F_O in W(001)/o-Hf$_{0.5}$Zr$_{0.5}$O$_{2}$/W(001), 2.2 Å from the electrode's outer plane at interface 2, at a site bonded to 1 W + 2 Zr, 7.5×10¹³ per cm²; HSE06 (remark: one site in one model; includes a wider rearrangement of the stack; only its sign was checked against measurements); change in the barrier to electrons at the gate electrode (positive when the effective work function goes up): 0.01 eV
Al_W in W(110)/a-Al$_{2}$O$_{3}$/W(110) (O excess of 6.2 nm⁻²), in the electrode's outer plane at interface 1, at a site bonded to 2 O + 6 W, 8.8×10¹³ per cm²; GGA-PBEsol (remark: one site in one model; includes a wider rearrangement of the stack; another form of the defect shifts it differently; only its sign was checked against measurements); change in the barrier to electrons at the gate electrode (positive when the effective work function goes up): 0.61 eV
O_i defect in a TiN(001)/a-Al$_{2}$O$_{3}$/TiN(001) capacitor stack with an added O areal density of 5.2 nm⁻², 3.2 Å inside the electrode from interface 1, 8.6×10¹³ per cm²; HSE06 (remark: one site in one model; only its sign was checked against measurements); change in the barrier to electrons at the gate electrode (positive when the effective work function goes up): -0.06 eV
H interstitial in a monoclinic HfO$_{2}$(010) stack sandwiched between TiN(001) electrodes, with 3.7 more O atoms per nm², 2.2 Å from the electrode's outer plane at interface 1, 9.4×10¹³ per cm²; HSE06 (remark: one site in one model; only its sign was checked against measurements); change in the barrier to electrons at the gate electrode (positive when the effective work function goes up): 0.04 eV
N_i in the Mo(110)-electrode/amorphous SiO$_{2}$/Mo(110)-electrode stack with 1.8 nm⁻² of excess O, in the electrode's outer plane at interface 1, 8.9×10¹³ per cm²; r²SCAN (remark: one site in one model; includes a wider rearrangement of the stack; only its sign was checked against measurements); change in the barrier to electrons at the gate electrode (positive when the effective work function goes up): -0.13 eV
interstitial hydrogen in an a-Ta$_{2}$O$_{5}$ stack contacted on both sides by TiN(001) electrodes, 1.1 Å from the electrode's outer plane at interface 1, 8.6×10¹³ per cm²; GGA-PBEsol (remark: one site in one model; the oxide holds a little charge at the Fermi level; only its sign was checked against measurements); change in the barrier to electrons at the gate electrode (positive when the effective work function goes up): -0.03 eV
O vacancy in an a-HfO$_{2}$ stack contacted on both sides by TaN(001) electrodes, 3.8 Å from the electrode's outer plane at interface 1, in the amorphous HfO2, at a site bonded to 3 Hf, 8.0×10¹³ per cm²; LAK (remark: one site in one model; only its sign was checked against measurements); change in the barrier to electrons at the gate electrode (positive when the effective work function goes up): -0.02 eV
O vacancy in a Ti$_{3}$AlC(001)/monoclinic HfO$_{2}$(001)/Ti$_{3}$AlC(001) stack, 2.0 Å from the electrode's outer plane at interface 1, at a site bonded to 2 Hf + 1 Ti, 7.5×10¹³ per cm²; HSE06 (remark: one site in one model; includes a false magnetism of the electrode; only its sign was checked against measurements); change in the barrier to electrons at the gate electrode (positive when the effective work function goes up): 0.17 eV
interstitial O in a stack of monoclinic HfO2(010) between W(110) electrodes, 1.7 Å from the electrode's outer plane at interface 1, 9.4×10¹³ per cm²; HSE06 (remark: one site in one model; only its sign was checked against measurements); change in the barrier to electrons at the gate electrode (positive when the effective work function goes up): 0.07 eV
an O vacancy in a stack of monoclinic HfO2(010) between Mo(110) electrodes, 2.2 Å from the electrode's outer plane at interface 2, at a site bonded to 2 Hf + 1 Mo, 9.4×10¹³ per cm²; HSE06 (remark: one site in one model; only its sign was checked against measurements); change in the barrier to electrons at the gate electrode (positive when the effective work function goes up): -0.03 eV
interstitial N in a stack of orthorhombic Hf0.5Zr0.5O2 between TiN(111) electrodes with 5.6 more O per nm², 1.4 Å from the electrode's outer plane at interface 2, 6.3×10¹³ per cm²; HSE06 (remark: one site in one model; the defect moves or rebonds away from this site; run without spin; only its sign was checked against measurements); change in the barrier to electrons at the gate electrode (positive when the effective work function goes up): 0.37 eV
interstitial-type N defect in an electrode/dielectric/electrode stack of Ru(0001) and amorphous Al$_{2}$O$_{3}$, 1.1 Å from the electrode's outer plane at interface 1, 10.5×10¹³ per cm²; LAK (remark: one site in one model; only its sign was checked against measurements); change in the barrier to electrons at the gate electrode (positive when the effective work function goes up): -0.02 eV
interstitial O in a stack of monoclinic HfO$_{2}$(010) sandwiched between Pt(111) electrodes, 1.9 Å from the electrode's outer plane at interface 2, 9.4×10¹³ per cm²; GGA-PBEsol (remark: one site in one model; only its sign was checked against measurements); change in the barrier to electrons at the gate electrode (positive when the effective work function goes up): 0.18 eV
single missing O atom in a stack of amorphous ZrO$_{2}$ between two TiN(001) electrodes with 5.2 further O atoms per nm², 1.9 Å from the electrode's outer plane at interface 1, at a site bonded to 1 Ti + 2 Zr, 8.6×10¹³ per cm²; HSE06 (remark: one site in one model; only metastable here; includes a wider rearrangement of the stack; only its sign was checked against measurements); change in the barrier to electrons at the gate electrode (positive when the effective work function goes up): -0.24 eV
Si_Ru in Ru(0001)/a-SiO$_{2}$/Ru(0001) (O excess of 1.1 nm⁻²), in the electrode's outer plane at interface 1, at a site bonded to 1 O + 9 Ru, 10.5×10¹³ per cm²; r²SCAN (remark: one site in one model; only its sign was checked against measurements); change in the barrier to electrons at the gate electrode (positive when the effective work function goes up): 0.19 eV
interstitial-type O defect in an electrode/dielectric/electrode stack of Ru(0001) and amorphous HfO$_{2}$, 1.5 Å from the electrode's outer plane at interface 2, 10.5×10¹³ per cm²; r²SCAN (remark: one site in one model; only its sign was checked against measurements); change in the barrier to electrons at the gate electrode (positive when the effective work function goes up): 0.05 eV
N vacancy in a TaN(001)-electrode stack of amorphous SiO$_{2}$ holding 4.0 more O per nm², in the electrode's outer plane at interface 1, at a site bonded to 5 Ta, 8.0×10¹³ per cm²; GGA-PBEsol (remark: one site in one model; only its sign was checked against measurements); change in the barrier to electrons at the gate electrode (positive when the effective work function goes up): -0.01 eV
Y_Al substitution in the Mo(110)/amorphous Al$_{2}$O$_{3}$/Mo(110) sandwich containing 6.2 extra O per nm², 2.4 Å from the electrode's outer plane at interface 1, at a site bonded to 5 O, 8.9×10¹³ per cm²; LAK (remark: one site in one model; only its sign was checked against measurements); change in the barrier to electrons at the gate electrode (positive when the effective work function goes up): 0.04 eV
F at the position of one O atom in amorphous SiO$_{2}$ between Pt(111) electrodes, 2.2 Å from the electrode's outer plane at interface 1, at a site bonded to 2 Pt + 1 Si, 9.9×10¹³ per cm²; GGA-PBEsol (remark: one site in one model; includes a wider rearrangement of the stack; only its sign was checked against measurements); change in the barrier to electrons at the gate electrode (positive when the effective work function goes up): -0.13 eV
O-for-C substitution in a monoclinic HfO$_{2}$(001) stack with TaC(001) electrodes on both sides, 4.4 Å inside the electrode from interface 1, at a site bonded to 6 Ta, 7.5×10¹³ per cm²; GGA-PBEsol (remark: one site in one model; only its sign was checked against measurements); change in the barrier to electrons at the gate electrode (positive when the effective work function goes up): 0.00 eV
N on O's site in a stack of amorphous HfO2 and amorphous SiO2 between TiN(001) electrodes with 1.7 more O per nm², 2.1 Å from the electrode's outer plane at interface 2 (with the amorphous SiO2), at a site bonded to 1 Si + 1 Ti, 8.6×10¹³ per cm²; r²SCAN (remark: one site in one model; only its sign was checked against measurements); change in the barrier to electrons at the gate electrode (positive when the effective work function goes up): 0.11 eV
H_i in a supercell of a-SiO$_{2}$ between TiN(001) electrode slabs with an added 1.7 O per nm², 2.0 Å from the electrode's outer plane at interface 1, 8.6×10¹³ per cm²; HSE06 (remark: one site in one model; only its sign was checked against measurements); change in the barrier to electrons at the gate electrode (positive when the effective work function goes up): 0.26 eV
W vacancy in a stack of amorphous SiO2 between W(110) electrodes with 1.8 more O per nm², in the electrode's outer plane at interface 1, at a site bonded to 2 O + 8 W, 8.8×10¹³ per cm²; GGA-PBEsol (remark: one site in one model; only its sign was checked against measurements); change in the barrier to electrons at the gate electrode (positive when the effective work function goes up): 0.07 eV
interstitial oxygen in an a-Al$_{2}$O$_{3}$ stack contacted on both sides by TaN(001) electrodes, 1.8 Å from the electrode's outer plane at interface 2, 8.0×10¹³ per cm²; r²SCAN (remark: one site in one model; another form of the defect shifts it differently; only its sign was checked against measurements); change in the barrier to electrons at the gate electrode (positive when the effective work function goes up): 0.05 eV